DFT results

- amorphous SiO2 with 4.1 OH per nm², reaction O-H* + RuO4 → O-RuO3(OH)* at a full inhibitor layer of HCOOH (bound by HCOOH + OH* → CHO2* + H2O; 4.1 per nm²), less one molecule per cell,, 1.45 nm² cell, gas at 10 Pa: transition-state theory on optB88-vdW//r2SCAN+rVV10 (remark: not checked against measurements; one patch of a glass that a learned potential made; the product can fall back, so it assumes a further step that takes 1 s; the slab has a lower form; with estimated vibrations) log10 of the net rate per site in s⁻¹, ignoring competing reactions (150 °C) -23.0, log10 of the net rate per site in s⁻¹, ignoring competing reactions (250 °C) -21.0, log10 of the net rate per site in s⁻¹, ignoring competing reactions (350 °C) -19.5